DFT results

Task: estimate the HSE06 hybrid DFT result for AgAlPtSc [F-43m, no. 216] (in the unit cell of ScPtCuAl).
Answer: bulk modulus B 189 GPa

Task: estimate the DFT-LDA result for CaFe2B2 [I4/mmm].
Answer: bulk modulus B 90 GPa

Q: What does DFT-LDA give for CaNaP [F-43m, no. 216]?
A: The bulk modulus B is 43 GPa.

Q: What does PET-MAD-S 1.6 (machine-learned potential) give for ordered ZnS0.5Se0.25Te0.25 [P3m1, no. 156]?
A: The bulk modulus B is 63 GPa.